Calculated properties

| Compound | Symmetry | Functional | Remark | Bulk modulus [GPa] |
|---|---|---|---|---|
| Sc2Pd2Pt2Zn3 | No. 8 | PET-OMat-S (machine-learned potential) | - | 128 |
| Fe4CoIr7 | Cmmm | r2SCAN | not the ground state | 258 |
| SrSnS2 | P21/m | PET-OMat-S (machine-learned potential) | - | 41 |
| CaYPTe | R3m | r2SCAN | - | 59 |
| Ni3PtPd8Tl4 | No. 139 | MACE-MPA-0 (machine-learned potential) | - | 119 |
| MgLa3Al2 | No. 164 | PET-OMat-S (machine-learned potential) | - | 42 |
| Sc6NiGa5 | No. 65 | PBEsol | - | 91 |
| Al3B3N3SbP2 | No. 157 | MACE-MPA-0 (machine-learned potential) | - | 101 |
| ordered AgAl0.5Ga0.5Te2 | No. 82 | PBEsol | - | 50 |
| Cu2ReCo3Si3 | No. 38 | MACE-MPA-0 (machine-learned potential) | doubtful: it relaxed to a cell whose proportions differ from the given one's by over 8% | 191 |
| LaY2AlO6 | No. 146 | SevenNet-l3i5+D3(BJ) (machine-learned potential) | - | 149 |
| TaNb2As | No. 82 | PET-OMAD-S (machine-learned potential) | - | 182 |
| Hf2Ru6C | No. 225 | MACE-MPA-0 (machine-learned potential) | - | 245 |
| Nb5Cu | P2/m | r2SCAN | - | 173 |
| Pd5Cu7 | No. 12 | PET-OMAD-S (machine-learned potential) | - | 169 |
| TaMo2ReSe8 | No. 25 | rVV10 | doubtful: the cells may be in different spin or electronic states, so their differences needn't come from the stated change | 49 |
| RbKMg2Bi2 | P4mm | PBEsol | - | 20 |
| OsRuFe2P4 | No. 6 | r2SCAN | - | 220 |
| ordered Mg2PdGa0.5Al0.5 | No. 187 | PBEsol | - | 81 |
| V3Mo5N8 | P-6m2 | PET-OMat-S (machine-learned potential) | - | 343 |
| Ti3CuGa3 | No. 12 | PET-OMat-S (machine-learned potential) | - | 116 |
| ordered SrSe0.75Te0.25 | No. 139 | PBEsol | - | 43 |
| Sr2Cu2BiSb | No. 12 | PET-OMat-S (machine-learned potential) | - | 44 |
| Hf2NbB6 | No. 191 | r2SCAN | - | 273 |